When CrMn3Ni2 (space group Amm2) (+0.8% biaxial strain in the (001) plane) is calculated with DFT-r2SCAN, the lattice constant a is 4.060 Å, the lattice constant b is 2.435 Å, the lattice constant c is 12.89 Å, the density is 8.709 g/cm³, the mean distance to the nearest neighbour is 2.426 Å and the shortest distance from Mn to its first shell of neighbours is 2.414 Å.

We ran DFT-HSE06 on Sc9Al3SO2 (space group P-3m1) (on the lattice of Y9Al3SO2) and found that its theoretical band gap is 0.00 eV.

We ran DFT (LDA) on cubic Al$_{12}$Mn (space group Im$\bar{3}$) ((001) in-plane biaxial strain of +0.75%) and found that its density of states within about 0.4 eV of the Fermi level is 0.304 states/eV per atom.

When rhombohedral KO$_{3}$RbSn$_{2}$ (space group R$\bar{3}$m) is calculated with DD-PBE0, the theoretical band gap is 2.06 eV.

Experimentally, Cu2Te (hexagonal, P6/mmm) has a formation enthalpy of -41.8 kJ/mol, or -0.144 eV/atom (298 K). We ran vdW-DF3-opt2 on tetragonal copper(I) telluride (Cu$_{2}$Te) (space group P4/nmm) and found that its formation energy is 0.08 eV/atom.

When tetragonal As$_{4}$GeIn$_{2}$Zn (space group I$\bar{4}$2m) is calculated with DFT-PBEsol, the density is 5.479 g/cm³, the mean distance to the nearest neighbour is 2.503 Å, the lattice constant a is 5.870 Å, the lattice constant c is 11.74 Å and the mean distance from the Ge site to its 4 nearest neighbours is 2.462 Å.

When triclinic C$_{4}$H$_{16}$B$_{5}$NO$_{11}$ (space group P1) ((001) in-plane biaxial strain of +1.5%) is calculated with PBEsol+D3, the mean electron effective mass is 0.73 m_e.

When monoclinic Co$_{3}$Mo$_{4}$NiRh$_{8}$ (space group Cm) ((010) in-plane biaxial strain of -1%) is calculated with DFT-HSE06, the theoretical band gap is 0.00 eV.

We ran r2SCAN+D3(BJ) on RhSeSO₈ (space group Cm) (remark: doubtful: it relaxed to a cell whose proportions differ from the given one's by over 8%) and found that its formation energy is -0.85 eV/atom.

We ran MS0 on orthorhombic Co$_{5}$Ga (space group Cmmm) (spin polarization neglected) (remark: doubtful: it includes the strain energy of another functional's geometry) and found that its energy relative to the ferromagnetic start is 442.4 meV per Co atom.

When KAgGe2H6 (space group Pm) is calculated with DFT-PBEsol (remark: without LO-TO splitting), the highest zone-center phonon frequency is 1866 cm-1.

We ran DFT (LDA) on rhombohedral AuIO$_{2}$Pb$_{2}$ (space group R$\bar{3}$m) and found that its mean electron effective mass is 0.43 m_e.

We ran SevenNet-l3i5 (machine-learned potential) on Rh7Au2 (space group P-31m) and found that its bulk modulus is 217 GPa.

When monoclinic Cd$_{2}$Ge$_{3}$O$_{8}$ (space group C2/m) (uniaxial [100] strain of +2.4%) is calculated with DFT-r2SCAN, the lattice constant a is 11.16 Å, the lattice constant b is 5.851 Å, the lattice constant c is 4.930 Å, the density is 6.302 g/cm³, the mean distance to the nearest neighbour is 1.937 Å and the shortest distance from O to its first shell of neighbours is 1.866 Å.

We ran HSE12s on trigonal Hg$_{3}$SSe$_{5}$Zn$_{3}$ (space group P3m1) and found that its theoretical band gap is 0.62 eV.

In the lab, CaZrO3 (orthorhombic perovskite, Pnma) shows a refractive index of 2.05 (at 589 nm, least principal value). When CaZrO3 (space group P4/mbm) is calculated with mBJ, the onset of strong absorption (10 per μm) is 5.199 eV, the reflectance at 589 nm is 11.08 %, the refractive index at 589 nm is 1.998, the extinction coefficient at 589 nm is 0.000, the refractive index at 193 nm is 2.659 and the extinction coefficient at 193 nm is 0.826.

We ran rev-vdW-DF2 on trigonal Hf$_{3}$Se$_{9}$TeTi$_{2}$ (space group P3m1) (at a pressure of 3 GPa) and found that its change in volume is -7.502 %.

We ran r2SCAN+SOC on tetragonal Pd$_{2}$PtSc (space group P4/mmm) and found that its theoretical band gap is 0.00 eV.

When Ag4CuAuNb2Te8 (space group I-4m2) (at 1.5 GPa) is calculated with DFT-r2SCAN, the volume is 29.8 Å³/atom.

We ran DFT-r2SCAN on hexagonal rubidium hexafluoromanganate(IV) (alternating spin-up and spin-down (0001) planes) and found that its theoretical smallest direct gap is 3.631 eV.

When trigonal Cd$_{5}$S$_{2}$Te$_{4}$Zn (space group P3m1) is calculated with SOGGA (remark: without LO-TO splitting), the highest zone-center phonon frequency is 306 cm-1.

When SrPt4Sn (space group F-43m) is calculated with PET-OMAD-S (machine-learned potential), the bulk modulus is 145 GPa.

When trigonal Pt$_{2}$ReSSe$_{5}$ (space group P3m1) is calculated with DFT (LDA), the net magnetic moment is 0.11 μB/atom.

When tetragonal AlIn$_{2}$Mn$_{5}$ (space group I4/mmm) is calculated with MACE-MPA-0 (machine-learned potential) (remark: doubtful: it relaxed to a cell whose proportions differ from the given one's by over 8%), the bulk modulus is 103 GPa.